Formula; Case; Functional; Remark; Result
hydrolysis of the Si–Si bond in the SiGe cluster model Si(OH)3-Si(GeH3)3 in aqueous solution; 3 further explicit waters, in pure water, direct path with no adduct; B3LYP-D4/C-PCM; this method missed its lab check; G(top) − G(bottom) at 25 °C for the two points that set the ωB97M-V barrier 99.5 kJ mol⁻¹
amorphous In-Ga oxide (In:Ga = 1:5); In atom (bonded to 6 O at 2.08 to 2.65 Å), defect-free, quenched sample 3; LAK on r2SCAN geometries; "such values missed their lab check, which had only other elements; a learned potential made the glass"; ¹¹⁵In C_Q -244 MHz
gold interstitial in amorphous W50Si20N30; relaxed from the largest voids, mean over sites; RPBE on r2SCAN geometries; "the same calculation in r2SCAN missed its lab check; a learned potential made the glass; an estimate, as the glass settled further at some sites; single hops understate the barrier to diffusion"; dissolution energy at the saddle point of the lowest-barrier hop, relative to bulk Au 3.02 eV
Nb in place of one Ru atom in the top plane of the Ru(10-10) surface; -; r2SCAN+rVV10 on rescaled rev-vdW-DF2 geometries; the same calculation in rev-vdW-DF2 missed its lab check on pure metals; "substitution energy E_sub (Nb on the Ru site, elemental solid reference states) -1.22 eV; solute segregation energy (zero at the corresponding site 4.6 Å deep, negative where this site is more stable) -0.58 eV"
Nb at the Σ11 (113)[1-10] symmetric tilt grain boundary in fcc Cu; one solute atom per 0.85 nm²; GGA-PBEsol; the same calculation in r2SCAN missed its lab check; ΔE_seg for the most stable segregation site, bulk Cu substitutional reference (negative = attractive) -0.31 eV
threefold-coordinated Ge atom bonded to two Ge and one O, close to the Al2O3/Ge(001) interface; 0.9 Å into the Ge from interface 1, the upper (001) face of Ge against Al2O3, total charge 0, reaction: Ge• + HCl → Ge-Cl + H; HISS + transition-state theory with a kT/h prefactor; "one path at one site in one model; the released atom ends up bonded, not free; not checked against measurements"; "decadic logarithm of the forward rate constant in 1/s, corrected for zero-point energy, at 125 °C 10.0; decadic logarithm of the forward rate constant in 1/s, corrected for zero-point energy, at 400 °C 11.4; log10 of the backward rate constant in s⁻¹, including ZPE correction, at 125 °C -3.7; log10 of the backward rate constant in s⁻¹, including ZPE correction, at 400 °C 3.3"
a shorted capacitor of tetragonal (P4mm) BaTiO3 (001) between Pt(001) electrodes; 17 cation planes thick, ending in TiO2, fcc Pt strained to fit the film, abrupt single-domain model, with Nb in place of all the outermost cations at its top interface, polarized toward the top interface, reached by spontaneous reversal from the opposite polarity, planes counted from the interface that the polarization points away from; r2SCAN+rVV10; not checked against measurements; "cation–anion polar displacement along the film normal in cation plane 13 0.15 Å; cation–anion polar displacement along the film normal in cation plane 14 0.14 Å; cation–anion polar displacement along the film normal in cation plane 15 0.15 Å; cation–anion polar displacement along the film normal in cation plane 16 0.14 Å; cation–anion polar displacement along the film normal in cation plane 17 0.37 Å"
clean Si(001)-2×1; band of the Si-H stretch of SiH bonded to three Si (one mode per cell) at the reacting site after the step Ge2H6(g) → Ge2H5* + H* (at neighbouring atoms of two dimers in one row (bare Si and bare Ge)), 2.4 nm² cell; GGA-PBEsol; the product may have lower forms; harmonic wavenumber 2069 cm-1